Calculated properties

Q: What does transition-state theory on ωB97M(2)//PBE0-D3(BJ) give for the gas-phase reaction Ru(EtCp)Et(CO)2 + NH3 → RuEt(NH2)(CO)2 + EtCpH (remark: not checked against measurements; the saddle lies below the separated products; the barrier from the reactants' complex may be much higher)?
A: The log10 of the rate per molecule in s⁻¹ under 100 Pa of the co-reactant (200 °C) is -16.8, the log10 of the rate per molecule in s⁻¹ under 100 Pa of the co-reactant (300 °C) is -13.5 and the log10 of the rate per molecule in s⁻¹ under 100 Pa of the co-reactant (400 °C) is -11.2.